Simulation summary

monoclinic CoNi3B4 [Cm, #8] / LDA (remark: doubtful: it includes the strain energy of another functional's geometry) / E_mix (ref. CoB and NiB, both Cmcm): -3.341 meV/atom